Cr3IrV4 (P4/mmm, #123), Zr_V center, substitution level 1/16
functional: OFR2
DOS within ~0.4 eV of E_F: 0.641 states/eV per atom

dinickel germanide (P6_3/mmc, #194), Pt_Ni center (14-fold site), substitution level 1/24
functional: MS-B86bl
DOS within ~0.4 eV of E_F: 0.560 states/eV per atom

O8Ti3V (Immm, #71), O_i× center, 36-atom supercell
functional: optB88-vdW
DOS within ~0.4 eV of E_F: 0.211 states/eV per atom
spin polarization around the Fermi energy: 24.66 %
M_tot per cell: 0.981 Bohr magnetons
maximum site-projected spin moment: 0.711 Bohr magnetons

Al8InSr5 (R-3m, #166), v_Al× center (3-fold site), 28-atom supercell
functional: r²SCAN
DOS within ~0.4 eV of E_F: 0.450 states/eV per atom

C8MoSi5W2 (R3m, #160), N_C center (site 7 of 8), 3.12% N-doped
functional: r²SCAN
DOS within ~0.4 eV of E_F: 0.324 states/eV per atom

La8AsP3Te4 (R-3m), neutral As-on-Te antisite (site 2 of 2), 32-atom cell
functional: PBEsol
DOS within ~0.4 eV of E_F: 0.401 states/eV per atom

C5Ta2Ti2W (R3m, #160), v_C× center (next to 3 Ti and 3 W), 40-atom supercell
functional: r2SCAN+rVV10+SOC
DOS within ~0.4 eV of E_F: 0.319 states/eV per atom

ordered Ga0.8Al0.2As0.2Sb0.8 (R3m, #160), Cd_Al center, substitution level 1/4
functional: LDA
DOS within ~0.4 eV of E_F: 0.139 states/eV per atom

Al4CuRh3 (Pmmm, #47), Rh_Al× center (next to 8 Rh), 32-atom supercell
functional: r²SCAN
DOS within ~0.4 eV of E_F: 0.427 states/eV per atom

BiNbTi6 (Amm2, #38), Pb_Bi center, substitution level 1/4
functional: BLYP
DOS within ~0.4 eV of E_F: 1.270 states/eV per atom

Ba4Nb3O10 (I4/mmm, #139)
functional: SG4
DOS within ~0.4 eV of E_F: 0.270 states/eV per atom

ordered Ba1.5Sr1.5Sn0.5Ge1.5Pb (C2, #5)
functional: r²SCAN
DOS within ~0.4 eV of E_F: 0.369 states/eV per atom
energy of mixing ΔE_mix (reference states: BaSrSnGe and BaSrPbGe, both in space group Amm2): 0.155 meV/atom

BiIn2IrO8 (Cmmm, #65)
functional: PBEsol
remark: not the ground state; doubtful: the moment doesn't fit the electron count, so bands are partly filled on this k-mesh
DOS within ~0.4 eV of E_F: 0.283 states/eV per atom
spin polarization around the Fermi energy: 11.66 %
maximum site-projected spin moment: 0.657 Bohr magnetons

AsNiPt5 (Pmmm, #47)
functional: r²SCAN
remark: doubtful: the run may have ended in a false, metastable or unconverged electronic or spin state
DOS within ~0.4 eV of E_F: 0.800 states/eV per atom
maximum site-projected spin moment: 1.192 Bohr magnetons

In3Pt12Rh (P4/mmm, #123)
functional: OFR2
DOS within ~0.4 eV of E_F: 0.917 states/eV per atom

C8NbSi4Zr3 (Pm, #6), B_C center (site 1 of 8), substitution level 1/16
functional: PBEsol
DOS within ~0.4 eV of E_F: 0.169 states/eV per atom

Ge3LaTi (P6_3/mmc, #194), Gd_La center, substitution level 1/6
functional: r²SCAN
DOS within ~0.4 eV of E_F: 0.288 states/eV per atom
spin polarization around the Fermi energy: -1.46 %
M_tot per cell: 6.993 Bohr magnetons
maximum site-projected spin moment: 7.085 Bohr magnetons

Ba2Fe2OSe2F2 (I4/mmm)
functional: HSE06
DOS within ~0.4 eV of E_F: 0.000 states/eV per atom
maximum site-projected spin moment: 3.527 Bohr magnetons

Co3Mo (I4/mmm, #139), Fe_Co center (site 1 of 2), 16.7% Fe-doped
functional: PBEsol+SOC
DOS within ~0.4 eV of E_F: 1.101 states/eV per atom
M_tot per cell: 4.408 Bohr magnetons
maximum site-projected spin moment: 2.063 Bohr magnetons
largest magnitude of the atomic orbital moment μ_L: 0.058 Bohr magnetons

CoPdZn6 (P4/mmm, #123), v_Pd× center, 32-atom supercell
functional: r2SCAN+rVV10
DOS within ~0.4 eV of E_F: 0.468 states/eV per atom

BaPtGa3 (I4mm), neutral Pt vacancy, 25-atom cell
functional: LDA
DOS within ~0.4 eV of E_F: 0.484 states/eV per atom

Fe6PtPdNi4 (P4mm)
functional: r²SCAN
DOS within ~0.4 eV of E_F: 0.631 states/eV per atom
spin polarization around the Fermi energy: -54.98 %
maximum site-projected spin moment: 2.999 Bohr magnetons

Mo2TaW5 (I4/mmm, #139), v_W× center (next to 8 W), 32-atom supercell
functional: r2SCAN-L
DOS within ~0.4 eV of E_F: 0.517 states/eV per atom

Co4Mo4Ti7V (Fd-3m, #227), far configuration
functional: rMS-RPBEl
DOS within ~0.4 eV of E_F: 0.762 states/eV per atom